formula  case  functional  remark  harmonic wavenumber [cm-1]
α-cristobalite SiO2(101) surface with 4.9 single silanol groups per nm²  band of the O-H stretch of weakly hydrogen-bonded OH bonded to Si (the higher in wavenumber of 2 such; one mode per cell) at the reacting site after the step Hf-O-H* + AlMe3 → Hf-O-AlMe2* + CH4 (earlier: HfCl4 binds at O-H and loses Cl as HCl, then H2O replaces the grafted group's Cl with OH, releasing HCl (three times)), cell area 1.6 nm²  rev-vdW-DF2  such values missed their lab check in r2SCAN+rVV10; the product may have lower forms  3626